DFT results

## GaCu2BS4 (space group I-4, #82)
DFT-r2SCAN results
remark: doubtful
average electron effective mass: 0.39 m_e

## ScPS2Se2 (space group C2)
WC results
average electron effective mass: 0.81 m_e